First-principles data

We ran r2SCAN+rVV10 on C10H22Cl4N2Pt in P21/c and found that its energy above the ground-state hull is 72 meV atom⁻¹, its cohesive energy is 4.15 eV per atom, its theoretical density is 2.34 g/cm^3 and its formation energy per atom including spin-orbit coupling is -0.315 eV per atom.